Computed values

With PBEsol on HSE06 geometries, we obtain for the Ga(Sn)-V(O) associate in rutile SnO2 (charge +2, spin 1/2, about Cs symmetry, nucleus: Sn with 6 O at 2.02 to 2.21 Å, 2.21 Å from the atom with the most spin) a site spin magnetisation (Voronoi-cell integration) of -0.005 electrons. With TASK on r2SCAN geometries, we obtain for InGaZnO4 (R3m) with Ta on 4% of the In sites (4.9×10²⁰ cm⁻³) (crystal with Ga and Zn in separate layers, periodic array of neutral dopants, at the undoped r2SCAN lattice, no spin-orbit coupling) (remark: not checked against measurements; the Fermi level is uncertain) an EF relative to the CB edge of 0.955 eV. Calculations on the F(O)-Hf(Al) associate in θ-Al2O3 (charge -1, spin 1/2, on the O site with 3 Al at a mean 1.83 Å and the Al site with 6 O at a mean 1.93 Å, about C1 symmetry, nucleus: F with 2 Al at 1.88 to 1.93 Å and 1 Hf at 2.20 Å, part of the defect, 2.2 Å from the atom with the most spin) with DD-PBE0 on HSE06 geometries yield a ¹⁹F isotropic hyperfine interaction A_iso of 44.6 MHz, an anisotropic ¹⁹F hyperfine constant b (A∥ = a + 2b) of 34.5 MHz and a site spin magnetisation (Voronoi-cell integration) of 0.053 electrons. With PBEsol on HSE06 geometries, we obtain for vanadium (V, which isn't a vacancy) on Mg's site in MgO (Fm-3m) (charge +2, spin 1/2, about D4h symmetry, nucleus: Mg with 6 O at 2.06 to 2.13 Å, 3.01 Å from the atom with the most spin, mean of 4 alike) (remark: the isotropic part lacks core polarization) an isotropic part of the ²⁵Mg hyperfine tensor of -2.22 MHz and an anisotropic ²⁵Mg hyperfine coupling constant b (A∥ = a + 2b) of -0.24 MHz. With r2SCAN+rVV10, we obtain for the short-circuited Ru/wz-AlN/Ru heterostructure with all layers (0001)-oriented (8 cation planes thick, hcp Ru strained to fit the film, abrupt single-domain model, with 1 N added for each outermost cation at its top interface, polarized toward the top interface, planes counted from the interface that the polarization points away from) (remark: not checked against measurements) a N(EF) in cation plane 1 of 0.0074 per eV per cation, a N(EF) in cation plane 2 of 0.00077 per eV per cation, a N(EF) in cation plane 3 of 7.9e-05 per eV per cation, a N(EF) in cation plane 4 of 8.8e-06 per eV per cation, a N(EF) in cation plane 5 of 9.5e-06 per eV per cation and a N(EF) in cation plane 6 of 9e-05 per eV per cation. Calculations on the surface step Al(Me-amd)Cl2* → AlCl2* + Me-amd* on the Al/Ru-terminated RuAl(110) surface (Me-amd: N,N'-dimethylacetamidinate) with rev-vdW-DF2 (remark: this method puts whole depositions too far uphill) yield a reaction energy at infinite separation of the adsorbed species of 0.16 eV. With LAK with a full core hole on r2SCAN geometries, we obtain for an O atom (of a hydroxyl; neighbours Zn at 1.92 Å (which has 4 O), Zn at 2.07 Å (4 O), Zn at 2.09 Å (4 O); H at 0.997 Å; 1.0 Å from the defect) at interstitial H (charge +1; as a hydroxyl; nearest metals Zn at 2.3 Å, Zn at 2.4 Å, Zn at 2.5 Å, Zn at 2.7 Å and Zn at 3.0 Å) in a-Ga-Zn-O (cation ratio Ga:Zn = 1:5) (remark: such values missed their lab check; a learned potential made the glass) a ΔE_onset (O K-edge XAS, relative to the same atom without the defect) of 2.04 eV and a change in oxygen K-edge X-ray absorption centroid energy from that of the same atom without the defect of 1.29 eV. With HSE06 hybrid DFT, we obtain for nitrogen substituting for oxygen near the interface of amorphous HfO2 on amorphous InGa3Zn2O8 (site with 2 Ga and 1 In neighbors in amorphous InGa3Zn2O8, 2.3 Å away from interface 1) (remark: one site in one model; a metastable level; the glass itself may hold the carrier; includes a wider rearrangement of the stack; not converged with the cell's size; this method missed its lab check) a (+3/+2) charge transition level above the VBM of amorphous InGa3Zn2O8 of 2.48 eV, an EC − Et (+3/+2, a-InGa3Zn2O8) of 0.38 eV, a (+3/+2) charge transition level above the VBM of amorphous HfO2 of 1.99 eV, an EC − Et (+3/+2, a-HfO2) of 3.56 eV, a (+2/+1) charge transition level above the VBM of amorphous InGa3Zn2O8 of 2.07 eV and an EC − Et (+2/+1, a-InGa3Zn2O8) of 0.79 eV. Calculations on H GB diffusion in fcc Cu (along the Σ3(111)[1-10] STGB) with RPBE (remark: the same calculation in r2SCAN missed its lab check) yield an energy of the segregated solute minus that at its most stable site in bulk Cu of 0.00 eV. With r2SCAN+rVV10, we obtain for a free-standing (010) slab of antipolar orthorhombic (Pbca) ZrO2 with 6 cation layers (+1.5% biaxially strained bare slab, indexed to a 10.1 × 5.3 × 5.1 Å cell) (remark: not checked against measurements; it may have no barrier to the lower form; only metastable) a surface energy per unit area (mean of both faces, relative to the equally strained crystal) of 1.83 J/m2, an E_rel (ref. bulk m-phase, P21/c, at zero strain) of 541.0 meV per cation, a ΔE above the lowest-energy configuration found for the same film of 37 meV per cation and an absolute difference in E_vac between the top and bottom surfaces of 0.00 eV. With RPBE//r2SCAN+rVV10, we obtain for the etch step (*Sb)2(*SbH)GaBr → the surface without it + GaBr(g) (GaBr leaving; once the site has reacted with 1 HBr) on bare GaSb(110) (1.58 nm² cell) (remark: not checked against measurements) an overall reaction energy to the desorbed products of 0.97 eV and a desorption energy of the volatile product of 0.45 eV. With r2SCAN with HSE06 band edges, we obtain for Cu(Zn) in Zn4SeS3 (P-43m, no. 215) (alloy with ordered site occupancies) (remark: a further charge may be stable; this method missed its lab check) a highest thermodynamically stable charge state of 0.00 e and a lowest stable charge state of -1 e. With r2SCAN+rVV10, we obtain for a SnSSe/HfSe2 van der Waals bilayer in AbC BcA stacking, upper SnSSe layer with Se facing HfSe2, S facing vacuum and Sn in between (stacking listed bottom to top, anions in uppercase, layers strained to a common in-plane lattice constant) (remark: not checked against measurements) a theoretical band gap of 0.75 eV. With PBEsol ΔSCF on r2SCAN+rVV10 geometries, we obtain for a Ge atom (in GeH3; bonded to 3 H, and to Pt of the surface) of the adsorbed product of the step GeH4 → GeH3* + H* on Pt(111) (clean surface) (0.94 nm⁻² coverage) (remark: not checked against measurements; the program warned about the relaxation's electronic state; a 3p hole stands in for the 3d one; the product may have lower forms) a XPS chemical shift of Ge 3d5/2 vs. Ge bonded to 4 H in GeH4(g) (adsorbate-free surface work function added) of -2.17 eV. With HSE06 hybrid DFT, we obtain for F on O's site next to a vacancy of Y in cubic Y2O3 (Ia-3) (charge -1, spin 1/2, on the Y site with 6 O at a mean 2.28 Å, about C1 symmetry, nucleus: O with 3 Y at 2.28 to 2.40 Å, with the most spin) (remark: this charge is never the stable one) an oxygen-17 hyperfine interaction tensor eigenvalue closest to zero of 85.0 MHz, a ¹⁷O A-tensor eigenvalue of intermediate magnitude of 86.0 MHz, an oxygen-17 hyperfine interaction tensor eigenvalue farthest from zero of -293 MHz and a core-polarisation term of the isotropic ¹⁷O HFCC of 107 MHz. Calculations on (Ca, Ta) co-doped monoclinic ZrO2 (P21/c) with 6.25% Ca and 12.5% Ta on the cation sites (unstressed, disorder represented by a single Zr26Ta4Ca2O64 quasirandom cell) with r2SCAN+rVV10 (remark: not checked against measurements) yield a ΔE relative to the polar Pca2_1 phase of -46.5 meV per formula unit.